r²SCAN run on MgNiAs [#62] finished: quadrupole coupling size (Ni) = 12.7 MHz, highest NQR line (Ni) = 6.36 MHz, field gradient Vzz (As) = 1.80 ×10²¹ V/m², field gradient's asymmetry (As) = 0.57, quadrupole coupling size (As) = 13.5 MHz, highest NQR line (As) = 7.11 MHz
r²SCAN+rVV10 run on K2HfCl8 [#12] finished: electron density of states mass = 9.8 m_e, effective density of conduction states at 300 K = 7.7e+20 per cm³, distance to the next conduction band = 1.20 eV, hole mass = 8.4 m_e, hole density of states mass = 8.3 m_e, effective density of valence states at 300 K = 6e+20 per cm³
r²SCAN run on TiRuSi [#62] finished: shear modulus = 83.4 GPa, Young's modulus = 220 GPa, Poisson ratio = 0.32, density = 6.79 g/cm³, hydrostatic bulk modulus = 197 GPa, universal anisotropy index = 0.84
r²SCAN run on PtAl3 [#63] finished: mean Bader basin volume (Pt) = 36.5 Å³, mean Bader basin volume (Al) = 9.6 Å³
r²SCAN run on LiBePO4 [I-4] finished: hole mass (in the ab plane) = 6.4 m_e, hole mass (along c) = 9.4 m_e
r²SCAN run on Ba3SrAm2Ir2O12 [#81] finished: plasma frequency = 1.18 eV, rms Fermi velocity = 1.76 ×10⁵ m/s, resistivity times mean free path = 65.0 ×10⁻¹⁶ Ω m², lowest plasma frequency = 1.11 eV, highest plasma frequency = 1.31 eV, resistivity times mean free path along best axis = 50.9 ×10⁻¹⁶ Ω m²
r²SCAN run on YZn3N3 [#194] finished: elastic constant (C11) = 297 GPa, elastic constant (C12) = 113 GPa, elastic constant (C13) = 75.3 GPa, elastic constant (C33) = 289 GPa, elastic constant (C44) = 76.0 GPa
r²SCAN+SOC run on Ba3Sc2TeO9 [#186] finished: valence spin splitting = 0.00 meV, conduction spin splitting = 0.00 meV